Computed values

ZnO, N<sub>i</sub>, charge +2, spin 1/2, about Cs symmetry, nucleus: Zn with 3 O at 1.89 to 1.96 Å and 1 N at 1.97 Å, 1.97 Å from the atom with the most spin; r²SCAN on HSE06 geometries (remark: this charge is never the stable one; the isotropic part lacks core polarization); ⁶⁷Zn Fermi contact parameter a: -14.6 MHz; b(⁶⁷Zn) (hyperfine convention A∥ = a + 2b): 0.82 MHz